{"formula": "Cs3 La2 Pu1 Se6", "sg": "C2/m", "xc": "r2SCAN+rVV10", "m*_DOS (electrons) [mₑ]": 13, "N_c at room temperature [per cm³]": 1.2e+21, "separation between the lowest conduction band and the next one of the same spin [eV]": 0.00, "energy offset to the CBM of the other spin channel [eV]": 0.50, "m*_DOS,h [mₑ]": 16, "N_v at room temperature [per cm³]": 1.6e+21}
{"formula": "C₁₇H₁₆O₃", "sg": "P2₁", "xc": "r2SCAN+rVV10", "m*_DOS (electrons) [mₑ]": 3.6, "N_c at room temperature [per cm³]": 1.7e+20, "energy separation to the next conduction band [eV]": 0.02, "valence-band hole effective mass [mₑ]": 22, "m*_DOS,h [mₑ]": 15, "N_v at room temperature [per cm³]": 1.5e+21}